Q: What does r2SCAN meta-GGA give for the (100) RuCaB surface (P4/nmm) (9.9 Å film)?
A: The work function φ is 3.52 eV.

Task: estimate the HSE06 hybrid DFT result for the (112̄0) MoVC surface (P3m1) (4.4 Å film).
Answer: mean density of states in a window of roughly ±0.2 eV centred on EF 0.455 states/eV per atom

Task: estimate the DFT (PBEsol) result for a Cd-for-Tl substitution (Cd_Tl) in TlGeVCl₆ (P312) (25% Cd) (remark: doubtful: a label or description may not fit the structure that was computed).
Answer: mean distance between the dopant and its 6 nearest neighbours 2.982 angstrom

Q: What does HSE12s give for an atomically thin sheet of Sn₃TaS₂Se₆ (P2/m) (2 layers) (remark: doubtful)?
A: The work function φ is 5.47 eV.

Q: What does r2SCAN meta-GGA give for the (100) Al₂Pt₂Ba surface (P4/nmm) (11.1 Å film)?
A: The mean density of states in a window of roughly ±0.2 eV centred on EF is 0.492 states/eV per atom.

Q: What does optPBE-vdW give for CuAg₂Co₂ (C2/m)?
A: The mean density of states in a window of roughly ±0.2 eV centred on EF is 1.132 states/eV per atom, the spin polarisation in the vicinity of the Fermi level is -72.83 % and the maximum site-projected spin moment is 1.611 μ_B.

Task: estimate the HSE06 hybrid DFT result for the (010) CrSi₂ surface (Fddd) (9.5 Å film) (remark: doubtful).
Answer: maximum site-projected spin moment 2.298 μ_B

Task: estimate the PET-OMat-S (machine-learned potential) result for SrCa3Ge2 (Pmc21).
Answer: E_form -0.61 eV atom⁻¹